formula  symmetry  system  theory  remark  result  experiment
Cd4SeTe3  No. 25  -1.5% (100) biaxial strain  DFT (PBEsol)  -  harmonic mean of the directional hole effective masses 0.152 m_e; strain energy Es 3.481 meV per atom; average of the two in-plane principal stresses (tension taken as positive) -1.029 GPa  -
lanthanum yttrium oxide La3YO6  No. 6  -1% (001) biaxial strain  DFT (PBEsol)  doubtful  harmonic mean of the directional hole effective masses 1.528 m_e  -
In4Te2SeS  No. 8  -  DFT-LDA  -  harmonic mean of the directional hole effective masses 0.306 m_e  -
AlInPSb  No. 115  -  PBEsol+D3(BJ)  doubtful: the gap is so narrow that the bands may be inverted  harmonic mean of the directional hole effective masses 0.116 m_e  -
hafnium titanium oxide Hf2TiO6  No. 164  lattice fixed to that of Hf2ZrO6  r²SCAN+rVV10  -  harmonic mean of the directional hole effective masses 0.700 m_e  -
Lu2Si2O7  C2/m  -  SCAN  -  harmonic mean of the directional hole effective masses 2.670 m_e  -
lanthanum lutetium aluminum oxide La2LuAlO6  No. 148  -  DFT (PBE)  -  harmonic mean of the directional hole effective masses 1.504 m_e  -
zirconium bromide ZrBr4  No. 13  +3% (001) biaxial strain  optB86b-vdW  doubtful  harmonic mean of the directional hole effective masses 1.601 m_e  -
indium gallium sulfide InGaS2  -  freestanding sheet  DFT (PBEsol)  -  harmonic mean of the directional hole effective masses 4.031 m_e  -
Ga6TeSe2S3  -  freestanding sheet  DFT (PBEsol)  -  harmonic mean of the directional hole effective masses 0.249 m_e  -
lanthanum lutetium aluminum oxide LaLuAl2O6  No. 121  ε_[110] = -1%, uniaxial  DFT (PBEsol)  -  harmonic mean of the directional hole effective masses 1.015 m_e  -
strontium barium zirconium oxide SrBaZr2O6  No. 123  -  DFT (PBEsol)  doubtful  harmonic mean of the directional hole effective masses 1.233 m_e  -
scandium aluminum gallium oxide ScAl2GaO6  No. 146  -  DFT (r2SCAN)  doubtful  harmonic mean of the directional hole effective masses 4.454 m_e  -
beta-Si3N4  -  +2.25% (11-20) biaxial strain  SCAN  -  harmonic mean of the directional hole effective masses 1.001 m_e  -
zinc oxide ZnO  -  ε_[1-100] = +1%, uniaxial  r²SCAN+D3(BJ)-ATM  -  harmonic mean of the directional hole effective masses 0.567 m_e; strain energy Es 0.408 meV per atom; uniaxial stress (tension positive) 1.155 GPa  unstrained ZnO (wurtzite, P63mc): hole mass = 0.59 m_e
tungsten molybdenum selenide WMoSe4  No. 59  +1% (010) biaxial strain, out-of-plane dimension fixed  DFT (PBE)  -  harmonic mean of the directional hole effective masses 0.817 m_e  -
Zn3CdSSe3  No. 160  -  WC  -  harmonic mean of the directional hole effective masses 0.240 m_e  -
4H-SiC  -  -0.5% (10-10) biaxial strain  DFT (PBE)  -  harmonic mean of the directional hole effective masses 0.630 m_e  unstrained SiC (4H, P63mc): hole mass = 1 m_e (density-of-states)
K2TaNbO6  P4mm  +2% biaxial strain in the (001) plane  DFT (r2SCAN)  doubtful  harmonic mean of the directional hole effective masses 1.504 m_e  -
strontium aluminum hafnium oxide SrAl2HfO6  No. 155  8 GPa  rVV10  doubtful  harmonic mean of the directional hole effective masses 1.133 m_e  -
SnPtS4  C2/m  +2% biaxial strain in the (100) plane, other dimensions held  DFT-LDA  doubtful: the gap is so narrow that the bands may be inverted  harmonic mean of the directional hole effective masses 0.456 m_e  -
GeBi2Te4  -  sheet, +1% uniaxial strain along a shortest lattice vector  DFT (PBEsol)  doubtful: the gap is so narrow that the bands may be inverted  harmonic mean of the directional hole effective masses 0.486 m_e  -
lead hafnium oxide PbHfO3  No. 38  +2.4% (100) biaxial strain, out-of-plane dimension fixed  GLLB-SC  -  harmonic mean of the directional hole effective masses 0.754 m_e  -
defect chalcopyrite CdIn2Te4  I-4  +1.6% uniaxial strain along [001], other dimensions held  DFT-LDA  -  harmonic mean of the directional hole effective masses 0.152 m_e  -
MnBi2S4  R-3m  -  vdW-DF2  -  harmonic mean of the directional hole effective masses 0.547 m_e; maximum local spin moment 4.576 μB  -
AlIn3P2As2  No. 8  -  DFT (r2SCAN)  -  harmonic mean of the directional hole effective masses 0.169 m_e  -
magnesium chloride MgCl2  -  freestanding sheet  WC  -  harmonic mean of the directional hole effective masses 0.953 m_e; mean in-plane stiffness (2D Young's modulus) 37.38 N/m  -
YSeH  No. 187  -  mBJ+SOC  -  harmonic mean of the directional hole effective masses 0.305 m_e  -
Mg3H4O5  P-3m1  +2.4% uniaxial strain along [1-100]  PBEsol+D3  -  harmonic mean of the directional hole effective masses 1.186 m_e  -
SnGe4STe4  R3m  +1.5% biaxial strain in the (11-20) plane  rev-vdW-DF2  doubtful  harmonic mean of the directional hole effective masses 0.221 m_e  -
magnesium gallium aluminum oxide Mg2GaAl3O8  No. 8  -  PBE+D3(BJ)  -  harmonic mean of the directional hole effective masses 1.190 m_e  -
scandium lutetium oxide ScLuO3  No. 155  -  DFT (r2SCAN)  doubtful  harmonic mean of the directional hole effective masses 1.419 m_e  -